First-principles data

zinc-blende GeSi (F-43m, #216), point defect Cr_{Si}; r2SCAN with HSE06 band edges (remark: further charges may be stable); charge-state transition level (0/−) referenced to the VBM 0.69 eV; charge-state transition level (0/−) under the CBM 0.41 eV
Al1 Bi1 O3 (R-3, #148); r2SCAN+rVV10; minimum Al–O interatomic distance 1.89 angstrom; minimum Bi–O interatomic distance 2.08 angstrom
C2H8NNaO6P2 (P-1, #2), point defect V_{Na}, μi fixed by the host's decomposition phases; r2SCAN+rVV10 with HSE06 band edges (remark: further charges may be stable); defect formation energy with EF halfway between the VBM and CBM 0.78 eV
(11-20) Al1 C1 N1 Si1 surface (P3m1, #156), Al1 C1 N1 Si1-terminated, with Al1 C1 N1 Si1 beneath, from the bulk band edges; DFT (r2SCAN); CBM depth below vacuum 1.90 eV
β-silver metavanadate (Cm, #8), point defect Mo_{V}, Wyckoff position 2a (0.42, 0, 0.64); r2SCAN with HSE06 band edges (remark: further charges may be stable); number of unpaired electrons per defect of charge +1 0.00; number of unpaired electrons per defect of charge 0 1
pyrochlore-type scandium disilicate, point defect N_{O}, Wyckoff position 8a (0.12, 0.12, 0.12); r2SCAN with HSE06 band edges; number of unpaired electrons per defect of charge +2 1; number of unpaired electrons per defect of charge +1 0.00; number of unpaired electrons per defect of charge -1 0.00
lithium niobite (R3m, #160), point defect N_{O}, Wyckoff position 3a (0, 0, 0.59); hybrid DFT (HSE06); charge-state transition level (0/−) referenced to the VBM 0.05 eV; charge-state transition level (0/−) under the CBM 2.40 eV
(10-11) Cu1 Ni1 surface (P6_3/mmc, #194), Ni-terminated, with Cu beneath and, on the other side, Cu-terminated, with Ni beneath; DFT (r2SCAN); γ_avg 2.04 J/m2; mean tensile surface stress τ (in-plane average) 1.7 N/m